B4 magnesium oxide, neutral magnesium interstitial, 36 atoms per supercell | DFT-PBEsol | calculated widest gap near the Fermi level 3.012 eV | calculated gap between filled and empty levels 0.000 eV [lab value: undoped MgO (NaCl type, Fm-3m): band gap = 8.0 eV]
cristobalite-like boron phosphate, tin replacing phosphorus, 1 out of 5 | SCAN (remark: doubtful: it includes the strain energy of another functional's geometry) | substitution energy 6.69 eV
NbW2Si6(110) slab in C2/m, film thickness 8.6 Å | rSCAN | work function 4.84 eV
NiPdGe2 in Pmn21, (010) surface, 11.3 Å film | DFT-PBE | mean distance to the nearest neighbour 2.441 Å | distance between the film's outermost nuclei 10.35 Å | shortest distance between two atoms 2.388 Å
NiAuIn2 in C2/m, Pt substituting for Ni (next to 2 Au, 6 In and 2 Ni), 11.1% Pt | DFT-r2SCAN | density of states within about 0.4 eV of the Fermi level 0.382 states/eV per atom
Zr3Ag in P4/mmm, palladium replacing silver, doped at 1 in 8, biaxially strained by -1% in the (001) plane | DFT-PBEsol | substitution energy -0.77 eV
TiNbGe2Si2(100) slab in C2, film thickness 8.6 Å | DFT-PBE | surface energy 1.62 J/m2
ZrTiNb2B8 in Cmmm | DFT-PBEsol | volume 9.2 Å³/atom
AlSb (aluminum antimonide), (110) facet, film thickness 13.1 Å | DFT-PBEsol | surface energy 0.63 J/m2
ScTaO4 in I-4m2, (100) surface, 5.9 Å film | DFT-r2SCAN | electron affinity 3.89 eV
β-copper(I) chloride(11-20) slab, film thickness 7.5 Å | rVV10 | ionization potential 5.43 eV
Ag2Ga2Se3S in C2 | revTPSS (remark: doubtful: it includes the strain energy of another functional's geometry) | energy of mixing from AgGaS2 and AgGaSe2 in the I-42d structure 0.726 meV/atom
BeHgZnTe3(010) slab in Cm, film thickness 4.3 Å | PW91 | ionization potential 5.39 eV
K2Mg3Ga3 in R3m, neutral vacant magnesium site (next to 4 Ga, 4 K and 6 Mg), 32 atoms per supercell | DFT-r2SCAN | density of states within about 0.4 eV of the Fermi level 0.337 states/eV per atom
SiO2 in C2221, (110) surface, 8.8 Å film | DFT-PBEsol (remark: doubtful: it includes the strain energy of another functional's geometry) | surface energy 1.56 J/m2 [lab value: SiO2 (phase not stated): mean surface energy = 0.287 J/m² (surface free energy in vacuo)]
HfSiC2 in P63mc, neutral Si-on-C antisite (next to 1 Hf and 3 Si), 32-atom cell | PBE0@PBE | calculated widest gap near the Fermi level 1.999 eV | calculated gap between filled and empty levels 1.999 eV